compound  case  method  remark  result
SiOCH model surface of methylated a-SiO2 (2.8 Si-CH3/nm², 1.4 OH/nm²)  reaction Ru(acac)2(CO)2 → Ru(acac)2(CO)* + CO (Ru(acac)2(CO)2 = bis(acetylacetonato)dicarbonylruthenium), in-plane cell area 1.45 nm²  HSE06-D3(BJ)//r²SCAN+rVV10  r2SCAN+rVV10 missed its lab check on barriers; one patch of a glass that a learned potential made; the slab may have a lower form  activation barrier (from the adsorbed state) 1.69 eV; transition-state energy (relative to the separated reactants) 0.51 eV
(0001) surface of β-Si3N4 covered by 6.0 NH2 and 6.0 NH per nm²  reaction N-Hf(NH2)(NMe2)2* + NH3 → N-Hf(NH2)2(NMe2)* + HNMe2 (co-reactant's ligand exchange; following N-H* + Hf(NMe2)4 → N-Hf(NMe2)3* + HNMe2 and then N-Hf(NMe2)3* + NH3 → N-Hf(NH2)(NMe2)2* + HNMe2; the grafted Hf is bonded to one NH and one NH2 of the surface), in-plane supercell area 1.50 nm²  rev-vdW-DF2//r²SCAN+rVV10  r2SCAN+rVV10 missed its lab check on barriers  activation barrier (from the adsorbed state) 0.74 eV; transition-state energy (relative to the separated reactants) 0.22 eV; reverse barrier (from the adsorbed products) 0.36 eV; overall barrier (largest rise from any state to a later one, desorption included) 0.78 eV
otherwise hydrogen-terminated Si(001) 2x1 surface  reaction SiH3CH3(g) → SiH2CH3* + H* (dissociative adsorption) at the two atoms of one dimer (bare Si and bare Si), in-plane supercell area 2.36 nm²  r²SCAN+rVV10  this method missed its lab check on barriers  activation barrier (from the adsorbed state) 0.22 eV; transition-state energy (relative to the separated reactants) -0.25 eV; reverse barrier 2.17 eV
amorphous Al2O3 with 7.2 OH per nm², carrying the product of O-H* + Ru(PhEt)(Et-chd) → O-Ru(PhEt)(Et-chd·H)*  reaction Ru(PhEt)(Et-chd·H)* + H2 → Ru(Et-chd·H)(H2)* + PhEt (with further changes of bonds), 1.11 nm² cell  optB88-vdW//r²SCAN+rVV10  not checked against measurements; a higher saddle may lie on the way; a lower path may exist; one patch of a glass that a learned potential made; the slab has a lower form  activation barrier (from the adsorbed state) 0.30 eV; transition-state energy (relative to the separated reactants) 0.14 eV
Si0.5Ge0.5(100) 2×1 with a single F bonded to each dimer atom  etch step (*Si)2(*SiF)GeF → the surface without it + GeF2(g) (GeF2 leaving, with its neighbour's F), initial bond lengths at one Ge site: Ge–F 1.74 Å, Ge–Si 2.40, 2.41, 2.46 Å, cell area 1.22 nm²  r²SCAN+rVV10  this method missed its lab check on barriers; for the first to leave a perfect terrace; one random arrangement of the alloy; the products lie above the transition state; the saddle covers only part of the step  activation barrier 1.96 eV
W(110) with a terrace Cl density of 3.5 per nm²  etch step *WCl4 + *Cl → WCl5(g) (the W is an adatom, and takes Cl from the terrace), 1.13 nm² slab cell  r²SCAN+rVV10  not checked against measurements  activation barrier (from the start of the path) 0.99 eV; reverse barrier (from an intermediate) 0.43 eV
Ge(111)-Cl surface  reaction SiH3(g) + Cl* → SiH3Cl(g) (abstraction by a radical) at a surface Ge atom, in-plane supercell area 1.25 nm²  r²SCAN+rVV10  this method missed its lab check on barriers  activation barrier (from the adsorbed state) 0.09 eV; transition-state energy (relative to the separated reactants) -0.05 eV
GaN(000-1)-(2×2)-Ga_ad, clean surface  reaction GaCl3(g) → GaCl2* + Cl* (dissociative adsorption; GaCl2 goes to the N rest atom and Cl to the Ga adatom) at an adatom and the nearest rest atom (bare Ga and bare N), in-plane supercell area 1.05 nm²  rev-vdW-DF2//r²SCAN+rVV10  r2SCAN+rVV10 missed its lab check on barriers  activation barrier (from the adsorbed state) 0.42 eV; transition-state energy (relative to the separated reactants) -3.49 eV; reverse barrier 0.46 eV
clean TiN(100) surface  reaction Mo(NtBu)2(NMe2)2 → Mo(NtBu)2(NMe2)* + NMe2* (Mo(NtBu)2(NMe2)2 = bis(tert-butylimido)bis(dimethylamido)molybdenum), in-plane cell area 1.78 nm²  optB88-vdW//r²SCAN+rVV10  r2SCAN+rVV10 missed its lab check on barriers  activation barrier (from the adsorbed state) 1.32 eV; transition-state energy (relative to the separated reactants) -2.62 eV
borophosphosilicate glass with three B and two P to 14 Si (modelled as Si28B6P4O75)  reaction Si-O + NH3 → Si-NH2 + H-O of one molecule with one Si-O bond, at one 1.64 Å bond picked as typical, with the attacked Si bonded to 4 O, and the leaving O to 2 Si at an angle of 128° to the bond  rev-vdW-DF2 on r²SCAN+rVV10 geometries  barely checked against measurements; the glass is a bond-switching model; other bonds change too; probably about 0.2 eV too low, to judge by coupled cluster on molecules; includes the molecule's move from another atom, where it may react more easily  activation barrier (from the molecule's lowest state beside the bond) 2.57 eV
AlN(0001) surface terminated by NH2 on three quarters of the top Al and by NH3 on the remaining quarter  reaction N-H* + Ru(PhEt)(Et-chd) → N-Ru(PhEt)(Et-chd·H)* (Ru(PhEt)(Et-chd) = (1-ethyl-1,4-cyclohexadiene)(ethylbenzene)ruthenium), in-plane cell area 1.00 nm²  HSE06-D3(BJ)//r²SCAN+rVV10  r2SCAN+rVV10 missed its lab check on barriers; a lower path may exist; crowded by its periodic images; the polar slab has an unscreened field  activation barrier (from the adsorbed state) 2.82 eV
hydroxylated monoclinic ZrO2(001) surface with a bridging OH density of 7.5 nm⁻²  reaction O-H* + Zr(NEtMe)4 → O-Zr(NEtMe)3* + HNEtMe (first ligand exchange), in-plane supercell area 1.07 nm²  ωB97M-V//r²SCAN+rVV10  r2SCAN+rVV10 missed its lab check on barriers; crowded by its periodic images  activation barrier (from the adsorbed state) 0.13 eV; transition-state energy (relative to the separated reactants) -2.42 eV; reverse barrier (from the adsorbed products) 0.37 eV
amorphous HfO2 with 6.7 OH per nm², carrying the product of O-H* + MoO2Cl2 → O-MoO2Cl* + HCl  reaction MoO2Cl* + H2 → MoHOCl(OH)*, 1.19 nm² cell  HSE06-D3(BJ)//r²SCAN+rVV10  not checked against measurements; a lower path may exist; one patch of a glass that a learned potential made  activation barrier (from the adsorbed state) 1.48 eV; transition-state energy (relative to the separated reactants) 1.34 eV
GaAs(100)-(2×2), ending in As dimers with one H each  etch step *AsH + HBr(g) → Br (on 2 Ga) + *AsH-H (HBr splitting its H-Br bond), 1.28 nm² slab cell  HSE06-D3(BJ)//r²SCAN+rVV10  not checked against measurements  activation barrier (from the adsorbed state) 0.83 eV; transition-state energy (relative to the separated reactants) 0.37 eV; reverse barrier 1.21 eV; overall barrier (largest rise from any state to a later one) 0.83 eV
fluorinated bixbyite In2O3(111) with 3.4 F/nm²  ligand transfer F* + SiHCl(CH3)2 → H* + SiFCl(CH3)2, which hands H to a top In atom (originally bonded to 3 O and 3 F), 1.78 nm² slab cell  ωB97M-V//r²SCAN+rVV10  r2SCAN+rVV10 missed its lab check on barriers  activation barrier (from the adsorbed state) 0.99 eV; transition-state energy (relative to the separated reactants) 0.45 eV; reverse barrier (from the adsorbed products) 0.94 eV; overall barrier (largest rise from any state to a later one, desorption included) 0.99 eV
bare Mo(110) slab  reaction Zr(NMe2)4 → Zr(NMe2)3* + NMe2* (Zr(NMe2)4 = tetrakis(dimethylamido)zirconium), in-plane cell area 1.12 nm²  RPBE//r²SCAN+rVV10  r2SCAN+rVV10 missed its lab check on barriers; a higher saddle may lie on the way; crowded by its periodic images  activation barrier (from the adsorbed state) 0.51 eV